DFT results

Crystal; Space group; Theory; Log moment slope with log volume; Hydrostatic bulk modulus [GPa]
MgZn2-type Zn₂Ti; -; r²SCAN; 0.68; 118
tetragonal PtNiMn₆; P4/mmm; r²SCAN; 0.62; 118
orthorhombic SnNbTi; Cmcm; r²SCAN; 4.08; 133
orthorhombic ordered YGa₀.₇₅Al₀.₂₅; Pmm2; r²SCAN; -0.23; 70.0